Simulation summary

Compound	Symmetry	Case	Functional	Remark	Result
a-InGaO (In:Ga = 1:5)	-	O atom (neighbours Ga at 1.87 Å (which has 5 O), Ga at 1.94 Å (5 O), In at 2.08 Å (5 O)), quenched, defect-free, sample ID 6	LAK ΔSCF on r2SCAN geometries	not checked against measurements; a learned potential made the glass	core-level O 1s binding-energy shift (relative to its element's mean in the defect-free film) -0.54 eV
rutile O2Ti	-	Tc_{Ti}, charge +2, spin 1/2, about C2 symmetry, nucleus: O with 3 Ti at 1.90 to 2.04 Å, 3.57 Å from the atom with the most spin, mean of 2 alike	PBEsol on HSE06 geometries	-	isotropic ¹⁷O hyperfine coupling a 0.03 MHz; axial ¹⁷O hyperfine coupling b (A∥ = a + 2b) -0.80 MHz; net spin on the atom (in its Voronoi cell) 0.003 electrons
Y_i in amorphous Hf41Si11N48	-	largest interstitial voids as initial sites, relaxed, arithmetic mean over sites	RPBE on r2SCAN geometries	the same calculation in r2SCAN missed its lab check; a learned potential made the glass; some hops end in hardly any well; single hops understate the barrier to diffusion	barrier of the easiest single hop 1.30 eV; solution energy at the easiest hop's saddle (against bulk Y) 1.35 eV
interstitial H in amorphous In-Hf-Zn oxide (In:Hf:Zn = 3:1:2)	-	charge +1, as a hydroxyl whose O is bonded to Zn at 2.10 Å, Zn at 2.17 Å, In at 2.22 Å, with the next O 1.6 Å from H	DFT-r2SCAN	a learned potential made the glass; this method's wavenumbers just missed their lab check	harmonic O-H stretch wavenumber 2862 cm-1; O-H bond length 1.009 Å; Bader charge of H 0.63 e
otherwise H-passivated (111) surface of Si	-	band of the Si-B stretch of BH3 bonded to Si (one mode per cell) at the reacting site after the step B2H6(g) → BH3* + BH3(g) (at two neighbouring top atoms (bare Si and bare Si)), cell area 1.2 nm²	rev-vdW-DF2	the product may have lower forms	harmonic wavenumber 521 cm-1
cubic Rh	Fm-3m	randomly distributed substitutional Ga on Rh sites, 12.0 defects per 100 lattice sites, static lattice, directionally averaged	LDA + Kubo-Greenwood on PBEsol geometries	-	residual resistivity 40.8 μΩ cm; residual resistivity per defect concentration 3.4 μΩ cm per % of sites
near-interface H interstitial in HfO2/Ge(001)	-	1.2 Å into the Ge from interface 2, the lower (001) face of Ge against HfO2, bonded to 1 O at charge +1, bonded to 1 O at charge -1	DFT-r2SCAN	one site in one model; one charge is only metastable; includes a wider rearrangement of the stack; the H stays a proton, with its electrons on the stack's own atoms; its depth differs with its charge; the same calculation in HSE06 missed its lab check	transition level above valence band of Ge (+1/-1) 0.39 eV
a-InGaZnO4 (low density, 5.53 g/cc)	-	Zn atom (bonded to 4 O; 3.98 Å from the defect) (the higher in coupling of 2 such) at an O vacancy holding one H (charge -1; as H on metal; the missing O was bonded to 1 Ga and 2 Zn; nearest metals Zn at 1.2 Å, Zn at 1.8 Å, Ga at 1.9 Å, Zn at 3.3 Å and Ga at 3.8 Å)	HSE06 on r2SCAN geometries	such values missed their lab check; a learned potential made the glass; it may ionize in a larger cell; metals trap two of the electrons, and in HSE06 such forms are almost never as stable as charge +1	quadrupole coupling C_Q of ⁶⁷Zn 26.6 MHz